Simulation summary

transition-state theory on HSE06-D3(BJ)//r2SCAN+rVV10 gives the reaction O-SiH2I* + OH → O-SiHI* + H2O (hydrogen abstraction by a radical; following O-H* + SiH2I2 → O-SiH2I* + HI; the grafted Si is bonded to one O of the surface) on α-cristobalite SiO2(101) with 4.9 single silanols per nm² (1.63 nm² cell) (remark: not checked against measurements; a lower path may exist; depends by tenths of an eV on whether the radical is hydrogen-bonded; depends on whether the radical takes a hydrogen bond; the saddle may be that of another motion) a log10 of the rate of crossing the barrier in s⁻¹ (from the gas at 1 Torr, per free site, 200 °C) of 5.1, a log10 of the rate of crossing the barrier in s⁻¹ (from the gas at 1 Torr, per free site, 300 °C) of 4.9, a log10 of the rate of crossing the barrier in s⁻¹ (from the gas at 1 Torr, per free site, 400 °C) of 4.8, a log10 of the rate constant of crossing the barrier in s⁻¹ (from the adsorbed state, 100 °C) of 11.1, a log10 of the rate constant of crossing the barrier in s⁻¹ (from the adsorbed state, 200 °C) of 11.6 and a log10 of the rate constant of crossing the barrier in s⁻¹ (from the adsorbed state, 300 °C) of 11.9.